Calculated properties

Q: What does LDA (VWN) give for TiHf<sub>2</sub>CN<sub>2</sub> (P-3m1)?
A: The electronic density of states near the Fermi level (within about 0.4 eV) is 0.340 states/eV per atom.

Task: estimate the optB88-vdW result for TiAl3O6 (R3).
Answer: electronic density of states near the Fermi level (within about 0.4 eV) 0.322 states/eV per atom, degree of spin polarisation around E<sub>F</sub> 98.52 % and largest on-site spin moment 0.878 μ_B

Task: estimate the DFT-PBEsol result for Ni3N (P6322).
Answer: electronic density of states near the Fermi level (within about 0.4 eV) 0.706 states/eV per atom

Task: estimate the DFT-PBEsol result for P<sub>Si</sub> (site 5 of 5) in Sn<sub>3</sub>Si<sub>5</sub> (P3m1) (20% P substitution).
Answer: electronic density of states near the Fermi level (within about 0.4 eV) 0.267 states/eV per atom

Task: estimate the DFT-r2SCAN result for SnPt<sub>3</sub> (R-3m).
Answer: electronic density of states near the Fermi level (within about 0.4 eV) 0.287 states/eV per atom

Q: What does DFT-r2SCAN give for a neutral N interstitial in SrAl2Si2 (P-3m1) (45-atom cell)?
A: The electronic density of states near the Fermi level (within about 0.4 eV) is 0.147 states/eV per atom.

Task: estimate the DFT-PBE result for O<sub>i</sub><sup>0</sup> in 2H-niobium diselenide (P6<sub>3</sub>/mmc) (24 atoms/cell).
Answer: electronic density of states near the Fermi level (within about 0.4 eV) 0.519 states/eV per atom

Task: estimate the LAK result for cubic niobium(IV) carbide.
Answer: electronic density of states near the Fermi level (within about 0.4 eV) 0.350 states/eV per atom

Q: What does DFT-PBEsol give for Va<sub>Si</sub><sup>0</sup> (next to 4 Ge, 1 Si and 5 W) in W<sub>3</sub>Ge<sub>2</sub>Si<sub>4</sub> (I4/mmm) (36 atoms/cell)?
A: The electronic density of states near the Fermi level (within about 0.4 eV) is 0.293 states/eV per atom.

Task: estimate the DFT-PBE result for Pd<sub>8</sub>Ba<sub>4</sub>PN<sub>3</sub>Sb<sub>4</sub> (I4mm).
Answer: electronic density of states near the Fermi level (within about 0.4 eV) 0.621 states/eV per atom

Task: estimate the DFT-r2SCAN result for NiHfSi<sub>4</sub> (C2/m).
Answer: electronic density of states near the Fermi level (within about 0.4 eV) 0.292 states/eV per atom

Q: What does DFT (LDA) give for bcc metallic lithium?
A: The electronic density of states near the Fermi level (within about 0.4 eV) is 0.493 states/eV per atom.

Task: estimate the DFT-PBE result for Tl<sub>K</sub> in potassium hexachlorotungstate(IV) (K<sub>2</sub>WCl<sub>6</sub>) (Fm-3m) (1 in every 8 substituted) (remark: doubtful).
Answer: electronic density of states near the Fermi level (within about 0.4 eV) 0.775 states/eV per atom

Task: estimate the DFT-PBE result for N<sub>O</sub> (site 3 of 4) in Cu<sub>2</sub>ZnCa<sub>3</sub>O<sub>6</sub> (P2/m) (8.33% N substitution).
Answer: electronic density of states near the Fermi level (within about 0.4 eV) 0.267 states/eV per atom

Task: estimate the vdW-DF-cx result for a neutral Te-on-Pt antisite in PtTe2 (P-3m1) (27-atom cell).
Answer: electronic density of states near the Fermi level (within about 0.4 eV) 0.433 states/eV per atom

Task: estimate the DFT-r2SCAN result for shandite-type Ni3Sn2S2 (R-3m) (remark: doubtful).
Answer: electronic density of states near the Fermi level (within about 0.4 eV) 0.430 states/eV per atom

Task: estimate the AM05 result for SnCu<sub>4</sub>Mg (F-43m).
Answer: electronic density of states near the Fermi level (within about 0.4 eV) 0.192 states/eV per atom

Task: estimate the DFT-PBEsol result for Al<sub>5</sub>Mo (P6<sub>3</sub>22).
Answer: electronic density of states near the Fermi level (within about 0.4 eV) 0.200 states/eV per atom

Q: What does PBE+D3(BJ) give for Bi2Pd (I4/mmm)?
A: The electronic density of states near the Fermi level (within about 0.4 eV) is 0.386 states/eV per atom.

Q: What does PBE+D3(BJ) give for Pt<sub>8</sub>S<sub>4</sub>SbSe<sub>11</sub> (P3m1)?
A: The electronic density of states near the Fermi level (within about 0.4 eV) is 0.263 states/eV per atom.

Task: estimate the WC result for In<sub>Cd</sub> in PbCdTi<sub>2</sub> (Pmmm) (1 in every 8 substituted).
Answer: electronic density of states near the Fermi level (within about 0.4 eV) 0.920 states/eV per atom

Q: What does DFT-PBE give for Si<sub>Nb</sub><sup>0</sup> in Pd<sub>2</sub>MoNbSi<sub>2</sub> (Pmn2<sub>1</sub>) (24 atoms/cell)?
A: The electronic density of states near the Fermi level (within about 0.4 eV) is 0.612 states/eV per atom.

Task: estimate the r2SCAN+D3(BJ) result for Cl substituting for Te in PtSTe (P-3m1) (1 in 8).
Answer: electronic density of states near the Fermi level (within about 0.4 eV) 0.307 states/eV per atom

Task: estimate the r2SCAN+D3(BJ) result for W<sub>3</sub>TaS<sub>6</sub>Te<sub>2</sub> (P3m1) (remark: doubtful).
Answer: electronic density of states near the Fermi level (within about 0.4 eV) 0.251 states/eV per atom